Simulation summary

formula  symmetry  theory  mixing energy relative to YSc₂InC and YSc₂GaC in the P4/mmm structure [meV/atom]  ν_VRH  longitudinal sound speed in the polycrystalline material [km s⁻¹]  speed of sound (shear waves, polycrystal) [km s⁻¹]  Debye temperature Θ_D from the average sound velocity [K]
Y2Sc4InGaC2  I4/mmm  r2SCAN  3.416  0.172  6.597  4.151  501.2